DFT results

- HfZnO3 in #155, +0.75% [0001] uniaxial strain: SevenNet-l3i5 (machine-learned potential) strain energy E_s 0.325 meV atom⁻¹, axial stress under uniaxial loading (tensile positive) 1.159 GPa
- Ga2Te2ClI, sheet, +1.5% biaxial strain in its plane: DFT-PBEsol mean distance to the closest neighbouring atom 2.466 Å, vertical distance between the top and bottom atoms 5.521 Å, minimum first-shell distance around Ga 2.207 Å, longest center-to-vertex distance in the Ga coordination polyhedron 2.672 Å